Simulation summary

We ran ωB97M-V/SMD//B3LYP-D4 on the third transition state in the aqueous cleavage of the B-O bond of B(OH)2-OSi(OH)3 (a cluster model of borosilicate glass) by water (helped by H2PO4⁻) (3 further explicit waters, etchant at 1 mol/L, associative path; at this point: B-O breaks and H transfer) and found that its B-O Wiberg bond order (bond to the leaving group) is 0.56, its intrinsic atomic orbital charge on the central B is 0.89 e and its intrinsic atomic orbital charge on the leaving O is -0.85 e.
When the third transition state in the aqueous cleavage of the B-O bond of B(OH)2-OSi(OH)3 (a cluster model of borosilicate glass) by water (helped by H3PO4) (3 further explicit waters, etchant at 1 mol/L, associative path; at this point: B-O breaks) is calculated with ωB97M-V/SMD//B3LYP-D4, the B-O Wiberg bond order (bond to the leaving group) is 0.36, the intrinsic atomic orbital charge on the central B is 0.92 e and the intrinsic atomic orbital charge on the leaving O is -0.82 e.
We ran ωB97M-V/SMD//B3LYP-D4 on the first transition state in the aqueous cleavage of the B-O bond of B(OH)2-OSi(OH)3 (a cluster model of borosilicate glass) by water (helped by HF) (3 further explicit waters, etchant at 1 mol/L, associative path; at this point: B-O forms) and found that its B-O Wiberg bond order (bond to the leaving group) is 0.87, its intrinsic atomic orbital charge on the central B is 0.92 e, its intrinsic atomic orbital charge on the leaving O is -0.88 e and its B-O Wiberg bond order (forming bond) is 0.30.
When the first transition state in the aqueous cleavage of the B-O bond of B(OH)F-OSi(OH)3 (a cluster model of borosilicate glass) by acid hydrolysis with H3O⁺ (3 further explicit waters, etchant at 1 mol/L, associative path; at this point: B-O forms) is calculated with ωB97M-V/SMD//B3LYP-D4, the B-O Wiberg bond order (bond to the leaving group) is 0.94, the intrinsic atomic orbital charge on the central B is 1.02 e, the intrinsic atomic orbital charge on the leaving O is -0.87 e and the B-O Wiberg bond order (forming bond) is 0.27.